Computed values

compound; case; theory; remark; ground-state IAO charge of N [e]
Al2O3 on GaN(0001); "N atom (bonded to 4 Ga at 1.94 to 2.06 Å; 2.3 Å from the defect's centre; 1.4 Å into the GaN from the interface at the Ga face (0001) of GaN) at interstitial H (charge -1; 2.7 Å into the GaN from the interface at the Ga face (0001) of GaN) in a stack"; HSE06 hybrid DFT; "one small model of the interface; the glass has partly ordered"; -0.84
Si(001) with an overlayer of SiO2 (model 3); "added N atom (bonded to 2 H at 1.00 to 1.01 Å and 1 Si at 1.71 Å; 0.2 Å into the amorphous SiO2 from the interface) at a Si dangling bond (backed by three Si, a centre of the Pb family) with added NH2 (charge 0; 0.1 Å into the amorphous SiO2 from the interface) in a stack"; HSE06 hybrid DFT; one small model of the interface; -0.92
Si3N4/Al0.25Ga0.75N structure with polar interfaces; "N atom (bonded to 2 Si at 1.74 to 1.75 Å with an angle of 145°; 0.0 Å from the defect's centre; 3.4 Å into the amorphous Si3N4 from the interface at the N face (000-1) of Al0.25Ga0.75N) at an N dangling bond (backed by two Si) (charge 0; spin moment 1 μB; 3.4 Å into the amorphous Si3N4 from the interface at the N face (000-1) of Al0.25Ga0.75N) in a stack"; HSE06 hybrid DFT; one small model of the interface; -0.82
coherently strained Al0.25Ga0.75N on GaN(0001); "N atom (bonded to 4 Ga at 1.98 to 2.15 Å and 1 Al at 2.21 Å; 4.9 Å from the defect's centre; 1.4 Å into the GaN from the interface at the Ga face (0001) of GaN) at an N vacancy (charge +3; 3.5 Å into the Al0.25Ga0.75N from the interface at the Ga face (0001) of GaN) in a stack"; HSE06 hybrid DFT; "one small model of the interface; the alloy is an ordered stand-in"; -0.88
SiO2 on Si3N4; "N atom (bonded to 3 Si at 1.68 to 1.86 Å; 2.9 Å from the defect's centre; 6.3 Å into the amorphous Si3N4 from the other interface) at an N vacancy (charge -3; 6.2 Å into the amorphous Si3N4 from the interface) in a stack"; HSE06 hybrid DFT; "one small model of the interface; not converged with the cell's size"; -1.12
Si3N4/GaN structure with polar interfaces; "N atom (bonded to 4 Ga at 1.88 to 2.03 Å; 2.9 Å from the defect's centre; 3.2 Å into the GaN from the interface at the N face (000-1) of GaN) at interstitial H (charge +1; 5.2 Å into the GaN from the interface at the N face (000-1) of GaN) in a stack"; HSE06 hybrid DFT; one small model of the interface; -0.85
Al2SiO5 on GaN(0001); "N atom (bonded to 1 Si at 1.79 Å and 3 Ga at 1.98 to 2.03 Å; bonded to the added Si; 1.5 Å into the GaN from the interface at the Ga face (0001) of GaN) at a Ga dangling bond (backed by three N) with Si in place of the Ga (charge +1; spin moment 1 μB; 1.0 Å into the GaN from the interface at the Ga face (0001) of GaN) in a stack"; HSE06 hybrid DFT; one small model of the interface; -0.89